r²SCAN predicts that the (-111) surface of Tm4B3C4 [P-1] has a workfunction of 3.03 eV. r2SCAN+rVV10 predicts that a (101)-oriented ZnAl2Si surface [#123] has a workfunction of 4.43 eV. PBEsol predicts that a (221)-oriented UMn surface [#227] has a workfunction of 3.67 eV. r²SCAN predicts that a (11-20)-oriented Sc3CuGa2 surface [#164] has a workfunction of 3.98 eV. r²SCAN predicts that a (331)-oriented MgRh2Sn surface [#225] has a workfunction of 4.15 eV. r²SCAN predicts that a (111)-oriented Cu3Au-type MnPt3 surface has a workfunction of 5.13 eV. r²SCAN gives a (211)-oriented MnAu surface [#123] a workfunction of 4.18 eV. r²SCAN gives a (111)-oriented NaAgGa6 surface [#123] a workfunction of 3.93 eV. r²SCAN predicts that a (101)-oriented Fe13Si2 surface [#2] has a workfunction of 4.01 eV. r²SCAN predicts that the (112) surface of BaAgGa6 [P4/mmm] has a workfunction of 3.85 eV. r²SCAN gives a (40-3)-oriented Fe8Al2Ge surface [#12] a workfunction of 4.59 eV. r²SCAN predicts that a (110)-oriented L10 MnPd surface has a workfunction of 4.11 eV. r²SCAN gives a (100)-oriented SrAu2Ga2 surface [#129] a workfunction of 3.82 eV. r²SCAN gives the (112) surface of Sr2Pd4P3 [I-4m2] a workfunction of 3.86 eV. r2SCAN+rVV10 gives a (301)-oriented MnAu8 surface [#139] a workfunction of 5.09 eV. r2SCAN+rVV10 gives a (105)-oriented Mg7Au2In surface [#139] a workfunction of 3.67 eV. r²SCAN gives a (001)-oriented Sc3CO2 surface [#71] a workfunction of 2.66 eV. r2SCAN+rVV10 gives a (170)-oriented SrIrIn2 surface [#63] a workfunction of 3.12 eV. r²SCAN gives the (113) surface of Ag5Sn3 [Cmcm] a workfunction of 4.29 eV. r²SCAN predicts that a (21-32)-oriented Nb5Ge3C surface [#193] has a workfunction of 4.16 eV. r²SCAN predicts that the (001) surface of HfNb2C3 [I4/mmm] has a workfunction of 3.63 eV. r²SCAN gives a (101)-oriented PrAg2Si2 surface [#139] a workfunction of 2.66 eV. r2SCAN+rVV10 gives a (100)-oriented Hf2Zn surface [#139] a workfunction of 3.75 eV. r²SCAN gives a (111)-oriented YMoN2 surface [#62] a workfunction of 3.44 eV.